First-principles data

formula & symmetry & case & theory & remark & formation energy E_f [eV] \\
\hline
Au2 K2 Te4 Th1 & C2/m & neutral Th vacancy, relative to the pure elements, supercell of 36 atoms & SCAN+rVV10 & doubtful: it includes the strain energy of another functional's geometry & 6.59 \\
Sr2PbO4-type Cd2SnO4 & - & neutral Ti interstitial defect, relative to the pure elements, supercell of 28 atoms & DFT (PBEsol) & - & 0.95 \\
Br6 In1 K1 Sr2 & R3 & neutral Sr vacancy (site 1 of 2), relative to the pure elements, supercell of 30 atoms & DFT (PBEsol) & - & 4.64 \\
Al2 As7 Ga1 In4 & R3m & neutral As vacancy (site 2 of 7), relative to the pure elements, supercell of 42 atoms & DFT (r2SCAN) & doubtful & 3.21 \\
ordered Mg0.25Cd0.125Zn0.625O & P3m1 & neutral Cd on the Mg site (site 2 of 2), relative to the pure elements, supercell of 48 atoms & hybrid DFT (HSE06) & - & 3.53 \\
Ge2 Rh1 Ru1 Sr2 & P-4m2 & neutral Sr vacancy, relative to the pure elements, supercell of 24 atoms & r2SCAN+D3(BJ)-ATM & - & 2.00 \\
Al1 As1 Ga3 N3 & Pm & neutral Ga vacancy (site 1 of 6), relative to the pure elements, supercell of 32 atoms & MACE-MPA-0 (machine-learned potential) & - & 1.22 \\
Li1 S2 Y1 & I41/amd & neutral native Li interstitial, relative to the pure elements, supercell of 32 atoms & MS-B86bl & doubtful: it includes the strain energy of another functional's geometry & 0.45 \\